{"formula": "Ni3In2Sn", "sg": "R32", "xc": "HSE06 hybrid DFT", "remark": "doubtful", "mixing energy relative to NiSn and NiIn in the P63/mmc structure [meV per atom]": -1.590}
{"formula": "hexagonal In1 Ni2 Sn1", "sg": "P-6m2, no. 187", "xc": "DFT-LDA", "remark": "doubtful", "mixing energy relative to NiSn and NiIn in the P63/mmc structure [meV per atom]": -9.179}